DFT results

When Sn on In's site with added F near the interface of amorphous HfO2 on amorphous In2O3 (6.6 Å into the amorphous In2O3 from interface 1) is calculated with TASK (remark: one site in one model; a metastable level in HSE06; the glass itself may hold the carrier; the passivant doesn't stay bonded at the defect; includes a wider rearrangement of the stack; the same calculation in HSE06 missed its lab check), the thermodynamic transition level ε(+1/0) relative to the valence band maximum of amorphous In₂O₃ is 0.67 eV.